Simulation summary

At the one-shot HSE06 on r2SCAN+rVV10 orbitals and geometries level, an unsupported 8-cation-layer HfO2 (100) slab cleaved from the tetragonal P42/nmc phase (indexed with a = 3.6 Å, b = 3.6 Å, c = 5.2 Å, O adatoms in a peroxo configuration, 3 per 37 Å² cell on each face) (remark: not checked against measurements; it may have no barrier to the lower form; only metastable; the k-mesh can miss a band edge) shows a higher of the two faces' vacuum levels minus the valence band edge energy of 8.49 eV, an E_vac − E_VBM at the surface with the lower E_vac of 8.08 eV, a χ (face with higher E_vac) of 3.80 eV, an electron affinity (E_vac − E_C), lower-E_vac surface of 3.40 eV and a calculated E_gap (counting any surface states) of 4.7 eV. At the r2SCAN+rVV10 level, a polar o-phase (Pca21) ZrO2 (010) film with 4 layers of metal ions and vacuum on both sides (polar c axis, coverage of 2 H2O per 27 Å² on each face) (remark: the same calculation in HSE06 missed its lab check; it may have no barrier to the lower form; sensitive to the arrangement of H; only metastable; the k-mesh can miss a band edge) shows an E_vac − E_VBM(bulk) averaged over both surfaces of 7.21 eV.